Computed values

the AgBaBi(100) surface (P4/nmm) (thickness t = 7.5 Å) was studied in DFT (LDA), where its calculated bandgap energy equals 0.4 eV.